Simulation summary

RPBE gives the Σ3 (55-1)/(117)[1-10] asymmetric tilt grain boundary in fcc Cu (pulled along its normal at 0 K with the lateral lattice held, 53-site bicrystal 2.5 Å across at its narrowest with boundaries 13 Å apart, 450 eV cutoff, strain counted from the clean bicrystal's length, tension positive) a stress along the loading direction at 13.5% strain of 10.9 GPa.